Computed values

Calculations on HfCr2 (Fd-3m) with PBEsol yield a density of states within about 0.4 eV of the Fermi level of 0.718 states/eV per atom.